| Formula | Space group | Case | Functional | Principal ¹⁷O hyperfine value (smallest in size) [MHz] | Principal ¹⁷O hyperfine value (middle in size) [MHz] | Principal ¹⁷O hyperfine value (largest in size) [MHz] | Core-polarization part of the isotropic ¹⁷O hyperfine coupling [MHz] |
|---|---|---|---|---|---|---|---|
| monoclinic hafnium oxide | P2₁/c, monoclinic | vacancy–Sr complex (V(O)–Sr(Hf)), charge -1, spin 1/2, on the O site with 3 Hf at a mean 2.08 Å, about C1 symmetry, nucleus: O with 3 Hf at 2.06 to 2.13 Å, 2.13 Å from the atom with the most spin | HSE06 | -6.17 | -6.40 | -13.6 | 1.65 |